Simulation summary

r2SCAN meta-GGA predicts that ordered Cd₀.₅Hg₀.₅S(100) surface (space group Pca2₁, #29) (3.6 Å thick film) has a specific surface energy of 0.26 J/m².

DFT-LDA gives a sheet of 3R-MoSSe (space group R3m) (1 layer) a cleavage energy of 0.34 J/m².

DFT (PBEsol) gives an ultrathin sheet of ordered W₀.₅Mo₀.₅Te₂ an electron affinity (EA) of 3.67 eV.

r2SCAN meta-GGA gives InGa3PAs3 (space group Pm) a calculated band-gap energy of 0.83 eV.